The (110) face of ordered W0.5Mo0.5Si2 (space group No. 12) (thickness t = 11.9 Å) was studied in PBE, where its nearest-neighbor distance averaged over all atoms equals 2.569 angstrom, its slab thickness between the outermost nuclei equals 10.70 angstrom and its shortest nearest-neighbor distance equals 2.529 angstrom.
AlB3N4 (space group No. 215) was studied in MACE-MPA-0 (machine-learned potential), where its volume per atom equals 7 Å3/atom.
A neutral silicon antisite on the cobalt site (Si_Co) in B20 CoSi (32-atom host supercell) was studied in r²SCAN, where its average outward movement of the atoms coordinating the defect site equals 0.021 angstrom and its largest displacement of a host atom equals 0.147 angstrom.
TiN (space group No. 139) (ε_biaxial = +0.75%, strain plane (001)) was studied in r²SCAN, where its near-Fermi-level density of states (DOS, window half-width ≈ 0.4 eV) equals 0.412 states/eV per atom.
Indium incorporated on the cadmium sublattice (In_Cd) in NaCdP (space group No. 186) (1 of 8 replaced) was studied in PBE (remark: doubtful: it includes the strain energy of another functional's geometry), where its substitution energy E_sub equals 0.4 eV.
The (10-10) face of lonsdaleite (C) (space group No. 194) (H-terminated 6.5 Å slab) was studied in PBEsol, where its calculated minimum vertical band gap equals 2.314 eV. As measured, bulk C (diamond, Fd-3m) has a smallest direct gap of 7.3 eV (Γ25'v to Γ15c).
A neutral molybdenum vacancy (V_Mo) (site 3 of 4) in Mo4S4Se3Te (space group No. 156) (36 atoms per supercell, pure elements as reference) was studied in MACE-MPA-0+D3(BJ) (machine-learned potential), where its formation enthalpy equals 4.4 eV.
Within revTPSS, a 2D sheet of bulk Janus 3R-MoSSe (3-layer stack) (remark: doubtful) is found to have an EA of 3.7 eV.